1. RbCuS [P6_3/mmc]: r²SCAN calculated smallest direct gap 0.731 eV
2. MgZrAuPd [F-43m]: PBEsol+SOC bulk modulus 134 GPa
3. cubic ScN, +1.5% biaxial strain in the (110) plane: GGA-PBEsol density of states within about 0.2 eV of the Fermi level 0.028 states/eV per atom, energy relative to the unstrained cell 7.474 meV/atom, mean in-plane stress, positive in tension 7.006 GPa
4. Y4Zr3TaAs4 [C2/m]: LAK (remark: doubtful: it includes the strain energy of another functional's geometry) energy of mixing from YZrAs and YTaAs in the I4/mmm structure 12.25 meV/atom
5. Ti2PdN [R-3m]: TM volume 12.7 Å³ per atom
6. Li7TaO6 [R3], -2.25% biaxial strain in the (11-20) plane, other dimensions held: GGA-PBEsol (remark: without LO-TO splitting) highest zone-center phonon 774 cm⁻¹
7. Ru3PtNi2 [P3m1]: AM05 calculated band gap 0.00 eV
8. SnGeSi [P3m1], -1% biaxial strain in the (0001) plane: HSE volume 25.3 Å³ per atom
9. WRuNi2 [P4/mmm]: HSE (remark: without LO-TO splitting) highest zone-center phonon 260 cm⁻¹
10. Y2Pt3Si [R-3m]: PET-OMat-S (machine-learned potential) volume 18.3 Å³ per atom
11. CuPtF6 [R-3]: r²SCAN+SOC density of states within about 0.2 eV of the Fermi level 0.650 states/eV per atom, largest spin moment on one atom 0.768 μB, largest orbital moment on one atom, in size 0.069 μB
12. BaCdOS [P6_3mc]: GGA-PBEsol volume 23.2 Å³ per atom